Computed values

formula	method	remark	vibrational thermal conductivity at 300 K [W/(m K)]
amorphous Fe78P17W5	r²SCAN	a learned potential made the glass; this method failed its lab check	0.78